Computed values

Compound	System	Functional	Remark	Overall free-energy barrier ΔG‡ (25 °C, largest climb from the reactants or any earlier minimum) [kJ/mol]	lg(k/s⁻¹) per bond from Eyring theory in pure H2O at 25 °C
W-O bond breaking by H2O in the water-solvated WO2(OH)-OWO2OH cluster model of WO3	no further explicit waters, etchant at 1 mol/L, hydrolysis	r2SCAN-D4/SMD//B3LYP-D4	this method missed its lab check; the metal has fewer neighbors than in many solids, so may react far more easily than its film; the metal may hold too few waters; ωB97M-V's barriers on metals are below measured ones; forms with a further bridge, which can be much lower, were left out	23.9	8.6